Relaxed structures from a DFT study of the reaction SiH2Cl2* → SiHCl2* + H* on Si-terminated TaSi2(10-12) precovered with 6.5 I per nm²

They can include metastable forms and reference structures, such as a clean host or a free molecule. Learned potentials proposed many of the starting structures, and made any amorphous part.

A slab (I10Si60Ta27), relaxed in rev-vdW-DF2 with the first 45 atoms held:
97
Lattice="14.3049 0 0 -4.6427 10.6756 0 0 0 25" pbc="T T F"
Si 10.787 1.638 6
Si 6.519 2.264 6.038
Si -0.298 5.197 6
Si 9.74 5.822 6.038
Si 2.923 8.755 6
Si -1.344 9.381 6.038
Si 13.721 0.529 6.488
Si 2.636 4.087 6.488
Si 5.857 7.646 6.488
Ta 8.317 0.564 6.88
Si 4.068 1.101 6.86
Ta 11.538 4.123 6.88
Si 7.289 4.66 6.86
Ta 0.454 7.681 6.88
Si 10.509 8.218 6.86
Ta 0.257 3.004 7.31
Ta 3.478 6.563 7.31
Ta 6.698 10.121 7.31
Ta 1.67 0.107 7.74
Ta 4.891 3.665 7.74
Ta 8.112 7.224 7.74
Si 9.069 3.049 7.759
Si -2.015 6.607 7.759
Si 1.205 10.166 7.759
Si 12.182 1.921 8.132
Si 1.098 5.48 8.132
Si 4.319 9.038 8.132
Si 6.761 2.045 8.581
Si 2.493 2.671 8.62
Si 9.981 5.604 8.581
Si 5.714 6.229 8.62
Si -1.103 9.162 8.581
Si 8.935 9.788 8.62
Si 9.695 0.936 9.069
Si -1.389 4.494 9.069
Si 1.831 8.053 9.069
Si 0.042 1.508 9.442
Si 3.263 5.067 9.442
Si 6.483 8.625 9.442
Ta 4.291 0.971 9.461
Ta 7.512 4.53 9.461
Ta 10.733 8.088 9.461
Ta 10.536 3.411 9.891
Ta -0.548 6.97 9.891
Ta 2.672 10.528 9.891
Ta 11.943 0.528 10.285
Si 5.057 3.451 10.306
Ta 0.869 4.095 10.293
Si 8.286 7.02 10.314
Ta 4.088 7.651 10.266
Si -2.813 10.575 10.314
Si 8.195 2.305 10.704
Si 11.421 5.875 10.72
Si 0.317 9.449 10.673
Si 1.698 6.634 11.127
Si 4.922 10.236 11.148
Si 2.66 2.438 11.23
Si 12.766 3.114 11.18
Si 5.883 6.01 11.222
Si 9.128 9.58 11.222
Si 5.703 1.362 11.724
Si 8.932 4.955 11.716
Si -2.154 8.498 11.729
Ta 0.246 1.456 11.993
Ta 3.479 4.984 11.986
Ta 6.703 8.563 11.961
Si 2.599 8.957 12.135
Si 10.462 1.881 12.227
Si -0.623 5.424 12.229
Ta 3.371 0.232 12.372
Ta 6.585 3.815 12.357
Ta 9.798 7.389 12.397
Ta 0.138 8.003 12.815
Ta 7.966 0.862 12.883
Ta 11.168 4.447 12.943
Si 4.371 7.418 12.866
Si 12.261 0.22 12.971
Si 1.244 3.833 12.982
Si 4.225 2.809 13.095
Si 7.441 6.389 13.078
Si -3.674 9.959 13.138
Si 8.889 3.205 13.539
Si -2.185 6.775 13.486
Si 1.092 10.307 13.502
Si 2.132 6.543 13.705
Si 5.014 9.674 13.689
Si 13.049 2.788 13.787
I 6.64 5.051 15.091
I 9.666 8.558 15.113
I 3.698 1.32 15.178
I -0.894 7.724 15.513
I 12.142 1.093 15.649
I 8.261 1.67 15.671
I 0.385 3.815 15.687
I 10.83 4.72 15.796
I 5.468 8.935 16.102
I 2.822 6.275 16.16
